Calculated properties

- TlCuZn10S12(11-20) (P3, #143), against: water: band alignment (HSE06, as a correction to r²SCAN) margin for making hydrogen at pH 7 by HSE06 -0.15 eV, margin for making oxygen at pH 7 by HSE06 0.87 eV, limiting margin for splitting neutral water by HSE06 -0.15 eV
- Pb2UO5(100) (C2/c, #15), against: water: band alignment (HSE06, as a correction to r²SCAN+rVV10) margin for making hydrogen at pH 7 by HSE06 1.10 eV, margin for making oxygen at pH 7 by HSE06 0.78 eV, limiting margin for splitting neutral water by HSE06 at the most stable face 0.78 eV